Simulation summary

According to r²SCAN, Al2SiO5 (Pnnm) (temperature: 300, grain: 20) has a κph ∥ c (300 K, BTE, r2SCAN) of 14.43 W/mK. Experimentally, it has a thermal conductivity of 7.57 W/(m K) (andalusite, 298 K, natural).

According to r²SCAN+D4, CdSb2I2 (R-3m) (temperature: 300) has a κph ∥ c (300 K, BTE, r2SCAN) of 0.14 W/mK.

At the r²SCAN+rVV10 level, HgIn2Te4 (P-42c) (temperature: 300) shows a κph ∥ c (300 K, BTE, r2SCAN) of 1.31 W/mK.

According to r²SCAN+rVV10, CaIr4Sn2Sb10 (P1) (temperature: 300) has a κph ∥ c (300 K, BTE, r2SCAN) of 1.43 W/mK.

At the r²SCAN level, Pt6SbS11 (P2/m) (temperature: 300) shows a κph ∥ c (300 K, BTE, r2SCAN) of 3.72 W/mK.

According to r²SCAN, AgAl2Si2As5 (P21) (temperature: 300, grain: 50) has a κph ∥ c (300 K, BTE, r2SCAN) of 7.71 W/mK and a fraction of bulk lattice thermal conductivity retained at a grain size of 50 nm at 300 K (r2SCAN) of 28 %.

At the r²SCAN+rVV10 level, KAlSn5 (P1) (temperature: 300) shows a κph ∥ c (300 K, BTE, r2SCAN) of 0.80 W/mK.

According to r²SCAN, LiBO2 (I-42d) (temperature: 300) has a κph ∥ c (300 K, BTE, r2SCAN) of 37.79 W/mK.